At the HSE06 level, V3SiC (0 0 1) (Pnma) (11.1 Å thick) (remark: doubtful: it includes the strain energy of another functional's geometry) shows a surface energy of 2.87 J/m2. According to TM, GaAuMg2Sr (1 0 0) (I4mm) (4.4 Å thick) (remark: doubtful: it includes the strain energy of another functional's geometry) has a surface energy of 0.96 J/m2.